| Compound | Symmetry | System | Theory | Remark | Result |
|---|---|---|---|---|---|
| clean W(110) | - | reaction MoCl5 → MoCl4* + Cl* at a full inhibitor layer of benzaldehyde (bound by benzaldehyde → C7H5O* + ½ H2; 2.0 per nm²), surface cell area 1.48 nm² | optB88-vdW//r2SCAN+rVV10 | not checked against measurements; an unconfirmed saddle; other bonds change too; the inhibitors move aside, over an unknown barrier | transition-state energy (relative to the separated reactants) -0.47 eV; activation barrier (from the adsorbed state) 1.44 eV; shift of the transition-state energy by the inhibitor (inhibited less uninhibited surface, each at its best site) 5.52 eV |
| antiperovskite Sc3AlC | Pm-3m | r2SCAN structure | r²SCAN | its Fermi surface is small, so slight doping could change this greatly | mean Fermi velocity 2.55 ×10⁵ m/s |
| the reaction cyclo[C(CH2CH2)CH(O)CHCHCHCH]* → cyclo[C(CH2CH)CH(O)CHCHCHCH]* + H* on Ru(10-11) | - | - | harmonic transition-state theory on RPBE//rev-vdW-DF2 | - | log10 of the forward rate constant in s⁻¹ (200 °C) 10.6; log10 of the forward rate constant in s⁻¹ (300 °C) 11.1; log10 of the forward rate constant in s⁻¹ (400 °C) 11.5; log10 of the backward rate constant in s⁻¹ (300 °C, per site at unit coverages) 7.7 |
| φ-AgIn2 | I4/mcm | (110) top surface, current along [1-11], single crystal with fully diffuse surfaces | r2SCAN + a Boltzmann size-effect model | not checked against measurements; its bulk resistivity comes from a calculation that missed its lab check | thin-film resistivity at 295 K (5 nm thick) 18.7 μΩ cm; thin-film resistivity at 295 K (10 nm thick) 16.0 μΩ cm; thin-film resistivity at 295 K (20 nm thick) 14.4 μΩ cm |
| the gas-phase dissociation SnH2F2⁻ → SnHF2⁻ + H | - | - | ωB97M-V//ωB97X-D3(BJ) | not checked against measurements | dissociation energy at 0 K 0.96 eV |
| the gas-phase dissociative electron attachment e⁻ + ZrCl3(NSi2H6) → ZrCl3 + NSi2H6⁻ | - | - | B2GP-PLYP-D3(BJ)//ωB97X-D3(BJ) | not checked against measurements | thermochemical threshold energy at 0 K 1.93 eV |
| the reaction CoH(PF2)(PF3)2* → CoH(PF3)2* + PF2* on Al/Co-terminated CoAl(110) | - | - | harmonic transition-state theory on r2SCAN+rVV10//rev-vdW-DF2 | the same calculation in rev-vdW-DF2 missed its lab check on barriers; the program warned about an electronic state; the slab's lower magnetic state isn't used | log10 of the forward rate constant in s⁻¹ (200 °C) 5.2; log10 of the forward rate constant in s⁻¹ (300 °C) 6.6; log10 of the forward rate constant in s⁻¹ (400 °C) 7.5; log10 of the backward rate constant in s⁻¹ (300 °C, per site at unit coverages) 7.2 |
| amorphous Al2O3 surface with an OH density of 7.2 nm⁻² | - | bis(tert-butylimido)bis(dimethylamido)molybdenum adsorbed on a full inhibitor layer of bis(dimethylamino)dimethylsilane (bound by SiMe2(NMe2)2 + H* → SiC4H12N* + C2H7N; 1.8 per nm²), surface cell area 1.11 nm² | r2SCAN+rVV10 | not checked against measurements; crowded by its periodic images; one patch of a glass that a learned potential made; the slab has a lower form | molecular adsorption energy (negative if bound) -0.69 eV |
| amorphous MoO3 with 4.1 OH per nm² (a model of molybdenum's native oxide) | - | reaction O-H* + HfCp2Cl2 → O-Hf(C5H5)2Cl* + HCl (HfCp2Cl2 = dichlorobis(cyclopentadienyl)hafnium), 1.46 nm² cell, gas at 10 Pa | transition-state theory on r2SCAN+rVV10 | this method missed its lab check on sticking probabilities; from a constrained structure, not a true saddle; one patch of a glass that a learned potential made; with estimated vibrations | Arrhenius activation energy of the reaction from the adsorbed state (250 °C) 0.03 eV; log10 of the prefactor of the reaction from the adsorbed state in s⁻¹ (250 °C) 13.0; log10 of the rate constant of the reaction from the adsorbed state in s⁻¹ (250 °C) 12.7; log10 of the reaction probability per collision (250 °C) 0.0 |
| bare RuAl (110) substrate | - | C atom (bonded to N and 3 C) of intact adsorbed tBuNH2, adsorption density 1.00 nm⁻² | r2SCAN on r2SCAN+rVV10 geometries | - | Bader charge of C (ground state) 0.35 e |
| thermal ALD of Ni2Si on Ni-terminated δ-Ni2Si(100) (axes b < a < c) from Ni(iPr-dad)2, then SiHCl3, then H2 | - | doses: 10 Pa for 2 s then 100 Pa for 10 s then 100 Pa for 10 s, with 5 s purges, iPr-dad: 1,4-diisopropyl-1,4-diazabutadiene | a mean-field microkinetic model on RPBE//rev-vdW-DF2 (worse than guessing on published processes) | this model missed its lab check; growth from the precursor alone may be false; the model has no sink for the precursor's carbon, so any that stays limits growth; some by-products' volatility is assumed; etching; that may be false, as this functional puts deposition too far uphill; etching may be this functional's error | net Ni growth per cycle (300 °C) -1.1 atoms/nm²; net Si growth per cycle (300 °C) -0.54 atoms/nm² |
| CuCl2(001) | - | reaction CuI2* → Cu vacancy + CuI2(g) at a top Cu atom (originally bonded to 4 Cl), 1.67 nm² supercell | rev-vdW-DF2//r2SCAN+rVV10 | not checked against measurements; a lower magnetic state may exist; its electronic state is in doubt | desorption energy of the etch product 3.68 eV |
| scission of surface-bound Al(CH3)3 into surface-bound Al(CH3)2 and CH3 on Rh(111) predosed with Cl to 6.0 atoms/nm² | - | supercell area of 1.01 nm² | harmonic transition-state theory on RPBE//rev-vdW-DF2 | the layer rearranges into a higher form than its reference, and a lower one may exist; may be too fast, as any rise to the separated fragments isn't counted | log10 of the reaction probability per collision from the gas (300 °C, if the layer doesn't block it) -9.9 |
| beta-Si3N4 | - | As at the N position, N(6h) site, charge state 0, As displaced off-site on relaxation, isotropic average | HSE06 (partly with r2SCAN force constants) + T-matrix and Boltzmann transport | the same calculation in r2SCAN missed its lab check; may not be converged in the phonon mesh; rough, as it's largely extrapolated to long waves; this method makes the pure crystal's conductivity far too high | lattice thermal conductivity at 300 K (1e21 defects/cm³) 26.5 W/(m K) |
| amorphous SiO2 with 4.1 Si-CH3 per nm² | - | C atom (in a molecule with no bond to the surface; bonded to H and 2 C; one of 5 alike) of intact adsorbed SiPh(OMe)3, coverage 0.69 per nm² | r2SCAN+rVV10 | one small patch, and a learned potential made the glass | bond length C-H 1.08 Å; bond length C-C 1.39 Å; height above the adsorbate-free surface's top heavy atom -1.6 Å |
| electron-induced heterolytic cleavage of gas-phase Si(OH) into the Si cation and the OH anion | - | - | ωB97M-V//ωB97X-D3(BJ) | not checked against measurements | thermochemical threshold energy at 0 K 11.29 eV |
| gas-phase reaction RhCl3 + H2 → RhHCl2 + HCl | - | - | ωB97M-V//PBE0-D3(BJ) | not checked against measurements; unsure, as CCSD(T) disagrees; a ground state's spin is unsure | reaction enthalpy at 298 K -30.7 kJ/mol; Gibbs energy of reaction at 298 K and 1 bar -41 kJ/mol; Gibbs energy of reaction at 500 K and 1 bar -48 kJ/mol; Gibbs energy of reaction at 700 K and 1 bar -55 kJ/mol |
| In-Ga-Zn oxide (amorphous, 10:1:1 metal atomic ratio) | - | Ga atom (bonded to 5 O; to 4 O without the defect; 3.88 Å from the defect) at interstitial H (charge -1; as a hydroxyl; nearest metals In at 2.4 Å, In at 2.5 Å, In at 2.5 Å, In at 2.6 Å and In at 3.1 Å) | r²SCAN | not checked against measurements; a learned potential made the glass; it may ionize in a larger cell; metals trap two of the electrons, and in HSE06 such forms are almost never as stable as charge +1; includes a lasting rearrangement of the glass; without the cell's charged background, about 0.2 eV higher per unit of positive charge; with the core hole its sign may differ | initial-state Ga 1s binding-energy shift (relative to its element's mean in the defect-free film) -0.01 eV; initial-state Ga 1s binding-energy shift (relative to the same atom without the defect) 0.21 eV |
| tetragonal (P42/nmc) HfO2 with Si on 6.25% of the cation sites | - | clamped to the polar phase's (111) plane at +3% biaxial strain, in its own lowest orientation, one quasi-random Hf30Si2O64 cell | PBEsol | the same calculation in r2SCAN+rVV10 missed its lab check; the tetragonal cell is distorted, and is tetragonal only on average | energy relative to the monoclinic film -0.1 meV per formula unit |
| Si-O cleavage by aqueous HF/HCl in a Si(OH)F2-OSiH3 cluster representing SiO2 | - | 3 extra explicit H2O, [preassociated etchant] = 1 M, associative mechanism | PBE0-D3(BJ)/SMD//B3LYP-D4 | this method missed its lab check | Gibbs energy barrier at 25 °C (largest rise from the reactants or any minimum reached first) 51.3 kJ/mol; log10 of the Eyring rate per bond in s⁻¹ (25 °C, 1 mol/L of preassociated etchant) 3.8 |
| an isolated pair of neutral Ge and Hg atoms | - | lowest electronic state found, relative to the separate atoms | scalar-relativistic MP2 | not checked against measurements | interaction energy (1.5 Å apart) 21.55 eV; interaction energy (1.6 Å apart) 13.55 eV; interaction energy (1.8 Å apart) 5.026 eV; interaction energy (2 Å apart) 1.446 eV; interaction energy (2.2 Å apart) 0.056 eV; interaction energy (2.4 Å apart) -0.380 eV |
| Ta2Si | I4/mcm | antisite Ta on the Si sublattice | LAK + defect scattering theory | not checked against measurements; spin-orbit coupling would change it | residual resistivity in the dilute limit (averaged over directions) 49.7 μΩ cm per at.% |
| amorphous Ga-Zn oxide (Ga:Zn = 1:2) | - | Zn atom (neighbours O at 1.90, 1.95, 2.02 and 2.08 Å; nearest metal Zn at 2.99 Å; 4.97 Å from the defect) at an O vacancy (charge +1; the missing O was bonded to 2 Ga and 2 Zn; nearest metals Ga at 1.7 Å, Zn at 2.4 Å, Zn at 2.7 Å, Ga at 2.9 Å and Zn at 3.3 Å) | r²SCAN | not checked against measurements; a learned potential made the glass; it may ionize in a larger cell; the isotropic part lacks core polarization; this form is never the stable one in HSE06 | isotropic ⁶⁷Zn hyperfine coupling 4.7 MHz; principal ⁶⁷Zn hyperfine value (smallest in size) 4.3 MHz; principal ⁶⁷Zn hyperfine value (middle in size) 4.6 MHz; principal ⁶⁷Zn hyperfine value (largest in size) 5.0 MHz |
| gas-phase dissociative ionization e⁻ + InBr3(SMe2) → InBr3⁺ + Me2S + 2 e⁻ | - | - | ωB97M-V//ωB97X-D3(BJ) | not checked against measurements | thermochemical threshold energy at 0 K 11.27 eV |
| reaction GeCl2I2(g) + e⁻ → GeClI2⁺(g) + Cl(g) + 2e⁻ | - | - | ωB97M-V//ωB97X-D3(BJ) | not checked against measurements | thermochemical threshold energy at 0 K 11.46 eV |
| slab of Si0.5Ge0.5(100)-(2×1) with one H at each end of every surface dimer | - | recoil ejection of SiH from the surface, single 8.318 eV recoil event, entire SiH fragment knocked perpendicularly away from the surface, initially held by 3 Si–Ge bonds with its Si atom 1.47 Å lower than the highest atom, lateral cell area 1.22 nm², 0 K | r2SCAN molecular dynamics | - | force pulling the SiH back (at 86.1 fs) 0.66 eV/Å; force pulling the SiH back (at 107.34 fs) 0.80 eV/Å; force pulling the SiH back (at 138.43 fs) 0.20 eV/Å |
| amorphous InGaZnO4 quenched at 270 K/ps | - | O atom (bonded to 3 In; 2.25 Å from the defect) at an O vacancy (charge +2; the missing O was bonded to 3 In and 1 Ga; nearest metals In at 2.0 Å, In at 2.2 Å, Ga at 2.8 Å, In at 2.8 Å and In at 3.5 Å) | r²SCAN | such values missed their lab check; a learned potential made the glass; the structure isn't a minimum in HSE06; includes a lasting rearrangement of the glass | quadrupole coupling C_Q of ¹⁷O 5.63 MHz; field-gradient asymmetry η 0.65 |
| methylated silica glass (SiCOH) with three Si atoms for every two methyl groups (simulation cell Si27C18O45H54) | - | reaction Si-O + HBr → Si-Br + H-O of one molecule with one Si-O bond, at one 1.64 Å bond picked for a low product, with the attacked Si bonded to 3 O and 1 C, and the leaving O to 2 Si at an angle of 134° to the bond, with the molecule beside it, before it reacts | r2SCAN+rVV10 | the glass is a bond-switching model | distance from the attacked Si to the leaving O 1.65 Å; distance from the attacked Si to the molecule's Br 4.13 Å; distance from the molecule's Br to the transferred H 1.45 Å; distance from the leaving O to the transferred H 1.87 Å |
| loss of one Cl atom from adsorbed SiCl2F2 to the surface, forming SiClF2* and Cl*, on Si-terminated Mo3Si(110) | - | - | RPBE//rev-vdW-DF2 | DFT didn't follow the whole path | energy of the transition state relative to the gas-phase reactant 0.86 eV |
| an adlayer of chd on Ru/Si-terminated CsCl-type RuSi(110) | - | 0.97 nm² cell, chd: 1,3-cyclohexadiene | r2SCAN+rVV10//rev-vdW-DF2 | not checked against measurements | mean adsorption energy per adsorbate (negative if bound) (1.0 per nm²) -1.67 eV; mean adsorption energy per adsorbate (negative if bound) (2.1 per nm²) -1.51 eV; mean adsorption energy per adsorbate (negative if bound) (3.1 per nm²) -0.97 eV |
| the gas-phase dissociative ionization e⁻ + PCl2(OtBu) → PCl2⁺ + OtBu + 2 e⁻ | - | - | B2GP-PLYP-D3(BJ)//ωB97X-D3(BJ) | not checked against measurements | thermochemical threshold energy at 0 K 12.31 eV |
| Gd-doped wurtzite GaN with Gd on 16.7% of cation sites | - | single-domain (0001) epitaxial film, 0% biaxial strain, alloy modeled by one Ga40Gd8N48 SQS | LDA | not checked against measurements | elastic constant C11 286 GPa; elastic constant C12 135 GPa; elastic constant C13 117 GPa; elastic constant C33 289 GPa; elastic constant C44 73 GPa |